DFT results

Within r2SCAN+rVV10, rearranged bare C54-TiSi2(001) carrying 7.7 adsorbed I per nm² (simulation cell with a 1.57 nm² cross-section parallel to the surface) (remark: a rebuilt layer, which a real surface needn't reach; from a provisional projection) is found to have a mean ICOHP of the intact back bonds to Si, Ti before the modification (surface Si bonded to 1 I of the added atoms) of -2.75 eV and a mean ICOHP of the intact back bonds to Si, Ti after the modification (surface Si bonded to 1 I of the added atoms) of -2.35 eV.